Computed values

With HSE, we obtain for the (110) surface of β-RbCrCl3 (t_film = 12.0 Å) (remark: not the ground state) a maximum local spin moment of 3.607 Bohr magnetons.